Calculated properties

- baddeleyite (ZrO2), point defect Se_O, O site, CN = 3 (Zr), d_avg = 2.09 Å, M = 0 μB (q = 0), 1 μB (q = -1): DD-r2SCAN (remark: from an extrapolated curve; such values missed their lab check) relaxation energy (charge -1, from the geometry of charge 0) 0.64 eV, Huang Rhys factor (charge -1, from the geometry of charge 0) 14
- amorphous Ga-Zn-O with Ga:Zn = 1:5, O atom (bonded to 3 Zn; 3.59 Å from the defect) at interstitial H (charge -1; as a hydroxyl; nearest metals Zn at 2.5 Å, Zn at 2.5 Å, Zn at 3.3 Å, Zn at 3.4 Å and Zn at 3.6 Å): r²SCAN (remark: not checked against measurements; a learned potential made the glass; it may ionize in a larger cell; metals trap two of the electrons, and in HSE06 such forms are almost never as stable as charge +1; without the cell's charged background, about 0.2 eV higher per unit of positive charge; with the core hole its sign may differ) initial-state O 1s binding-energy shift (relative to its element's mean in the defect-free film) -0.49 eV, initial-state O 1s binding-energy shift (relative to the same atom without the defect) 0.05 eV